1. AlH3(N(CH3)3)(ads) on Rh(111) at a preadsorbed Al coverage of 11.9 nm⁻², slab area 1.01 × 10⁻¹⁴ cm² per cell: RPBE//rev-vdW-DF2 (remark: the same calculation in rev-vdW-DF2 missed its lab check on clean surfaces; the search may have missed a lower arrangement of the layer) adsorption energy (negative if bound) -0.89 eV
2. Ru(Me-amd)2(CO)2 adsorbed on Ru(10-15) precovered with 5.9 NH per nm², 1.69 nm² cell, Me-amd: N,N'-dimethylacetamidinate: rev-vdW-DF2 (remark: this method missed its lab check on clean surfaces; the layer rearranges into a higher form than its reference, and a lower one may exist; the search may have missed a lower arrangement of the layer) adsorption energy (negative if bound) -2.89 eV